First-principles data

- Ca2Sn3PbTe6 (space group C2, #5): HSEsol (remark: doubtful: it includes the strain energy of another functional's geometry) ΔH_mix relative to CaPb2Te3 (Immm) and CaSn2Te3 (Immm) 1.025 meV atom⁻¹